Calculated properties

SnGe6C (#8) by PET-OMAD-S (machine-learned potential) → Γ-point frequency of the computational cell's topmost phonon branch 607.5 cm⁻¹
MgPtPd2 (#123), +2% biaxial strain parallel to (001) by PET-OMat-S (machine-learned potential) → atomic volume 15.7 Å^3/atom